Q: What does r²SCAN give for V_O–N complex near the a-ZrO2/a-Al2O3 interface (a-Al2O3 side of interface 1, d = 0.1 Å) (remark: one site in one model; includes a wider rearrangement of the stack; the same calculation in HSE06 missed its lab check)?
A: The ε(+1/-1) − E_VBM, a-ZrO2 is 1.65 eV.